Formula & Symmetry & Theory & Spectral reflectance R(λ) at 450 nm [%] & Spectral reflectance R(λ) at 550 nm [%] & Spectral reflectance R(λ) at 633 nm [%] & Spectral reflectance R(λ) at 650 nm [%] \\
\hline
cubic InAgPdNi & F$\bar{4}$3m & r2SCAN & 54 & 61 & 63 & 63 \\
orthorhombic PdTe$_4$ & Pmna & r²SCAN+rVV10 & 64 & 62 & 65 & 65 \\
AgGa5Bi & P4/mmm & r2SCAN & 83 & 83 & 84 & 84 \\
tetragonal GaFe$_2$Zr$_2$ & P4/mbm & r2SCAN & 53 & 55 & 55 & 55 \\
TiRh & Cmmm & r2SCAN & 49 & 50 & 57 & 57 \\
tetragonal Sc$_3$SiC & P4/mbm & r2SCAN & 40 & 44 & 45 & 44 \\
monoclinic AuCuPtLa$_2$ & P2$_1$/m & r2SCAN & 45 & 47 & 52 & 53 \\
hexagonal AlAg$_2$La & P6$_3$/mmc & r2SCAN & 52 & 56 & 54 & 54 \\
Ca3TiTa3N8 & R-3m & r2SCAN & 34 & 29 & 23 & 22 \\
monoclinic Au$_2$Ag$_2$PtPd$_2$ & C2/m & r2SCAN & 56 & 61 & 65 & 66 \\
LaCu3In2 & Cmmm & r2SCAN & 50 & 57 & 63 & 64 \\
tetragonal ZnAuRhSc & I$\bar{4}$m2 & r2SCAN & 49 & 51 & 50 & 51 \\